Calculated properties

1. FeGe2Mn (P2_1, no. 4), under uniaxial strain of +1.6% in the [100] direction, other dimensions fixed: GGA-PBE electronic density of states near the Fermi level (within about 0.2 eV) 0.718 states/eV per atom, spin polarization around the Fermi energy -59.23 %, maximum atom-resolved spin moment 2.030 μB, elastic strain energy 2.522 meV/atom, uniaxial stress (+ tensile, − compressive) 3.660 GPa
2. MoReSe4, free-standing 2D crystal: r²SCAN electronic density of states near the Fermi level (within about 0.2 eV) 0.409 states/eV per atom
3. Se4Sn3Te2 (P-3m1, no. 164), (0001)-plane biaxial strain: -2%: PBE+D3(BJ) (remark: doubtful: the k-mesh, or the interpolation on it, may be too coarse) electronic density of states near the Fermi level (within about 0.2 eV) 0.286 states/eV per atom
4. Sr2RuSnO6 (I4/m), at 10 GPa: optB88-vdW electronic density of states near the Fermi level (within about 0.2 eV) 0.503 states/eV per atom, spin polarization around the Fermi energy -99.53 %, maximum atom-resolved spin moment 1.366 μB
5. Sr2TaSnO6 (P4/mmm): GGA-PBEsol (remark: doubtful) electronic density of states near the Fermi level (within about 0.2 eV) 0.226 states/eV per atom
6. ClCu2F (P4/mmm, no. 123): PBE+D3(BJ) (remark: doubtful) electronic density of states near the Fermi level (within about 0.2 eV) 0.107 states/eV per atom
7. FeNbO4 (I-4m2, no. 119): vdW-DF-C09 (remark: not the ground state; doubtful) electronic density of states near the Fermi level (within about 0.2 eV) 0.436 states/eV per atom, spin polarization around the Fermi energy -35.41 %
8. CoFe3 (Imm2, no. 44): LDA (remark: doubtful) electronic density of states near the Fermi level (within about 0.2 eV) 1.392 states/eV per atom, mean magnitude of the group velocity on the Fermi surface 2.758 10⁵ m/s